Simulation summary

zinc-blende gallium antimonide (space group F-43m, No. 216), complex formed by a Ga antisite on the Sb site and a Sb vacancy defect (GaSb–VSb), net charge -1 e
functional: r2SCAN
remark: such values missed their lab check, which had only other elements; one k-point can split like atoms by about 0.3 eV
initial-state ΔBE(Ga 2p) vs. defect-free crystal (single atom at r = 1.7 Å from defect center): -0.24 eV
initial-state ΔBE(Ga 2p) vs. defect-free crystal (single atom at r = 2.2 Å from defect center): -1.56 eV
initial-state Ga 2p core-level binding-energy shift relative to the perfect crystal (single atom 3.2 Å from the defect center, lower value of the 2 inequivalent sites at that distance): -0.73 eV
Ga 2p BE shift vs. defect-free bulk in the initial-state approximation (single atom 3.2 Å from the defect centre, higher-valued of 2 environments at this distance): 0.29 eV
initial-state ΔBE(Ga 2p) vs. defect-free crystal (single atom at r = 3.3 Å from defect center): -0.67 eV
initial-state ΔBE(Sb 3d) vs. defect-free crystal (single atom at r = 3.5 Å from defect center): -0.23 eV

beta-gallium oxide, complex formed by a Be-for-Ga substitution and a S-for-O substitution (BeGa–SO), charge -1, Ga position with CN 4 and d(Ga–O) = 1.84–1.87 Å, plus O position with CN 3 and d(O–Ga) = 1.84–1.94 Å
functional: r2SCAN
remark: such values missed their lab check, which had only other elements
mean initial-state Ga 2p binding energy shift of 2 atoms at 2.9 Å from the defect centre, relative to the pristine crystal: -0.23 eV
mean initial-state Ga 2p binding energy shift of 2 atoms at 3.0 Å from the defect centre, relative to the pristine crystal: -0.34 eV
mean initial-state Ga 2p binding energy shift of 2 atoms at 3.7 Å from the defect centre, relative to the pristine crystal: -0.28 eV
initial-state ΔBE(Ga 2p) vs. defect-free crystal (single atom at r = 3.8 Å from defect center): -0.42 eV